Computed values

When a vacuum-separated Hf0.5Zr0.5O2 (101) slab containing 5 cation planes and constructed from the tetragonal structure (space group P42/nmc) (Miller indices referred to a 3.6 × 3.6 × 5.2 Å cell, alternating Hf and Zr planes, under -1.5% biaxial strain, clean surfaces) is calculated with one-shot HSE06 on r2SCAN+rVV10 orbitals and geometries (remark: not checked against measurements; the k-mesh can miss a band edge), the electron affinity (EA) based on the bulk conduction band edge, on the face with positive polarisation charge is 2.37 eV and the bulk-based EA of the negatively polarized surface is 2.43 eV.

When an m-ZrO2 (010) slab in vacuum (P21/c, 6 cation layers) (-3% in-plane biaxial strain, unpassivated) is calculated with r2SCAN+rVV10 (remark: not checked against measurements; the k-mesh can miss a band edge), the mean electron affinity χ of the two faces, referenced to the bulk conduction band minimum is 4.01 eV.

We ran one-shot HSE06 on r2SCAN+rVV10 orbitals and geometries on a free-standing (101) film of 8 cation layers cut from polar orthorhombic (Pca21) HfO2 (polar axis c, with 3 × (O replaced by 2 F) on each face per 36 Å² cell) (remark: not checked against measurements; it may have no barrier to the lower form; only metastable; the k-mesh can miss a band edge) and found that its electron affinity (EA) based on the bulk conduction band edge, on the face with positive polarisation charge is 3.48 eV and its bulk-based EA of the negatively polarized surface is 5.07 eV.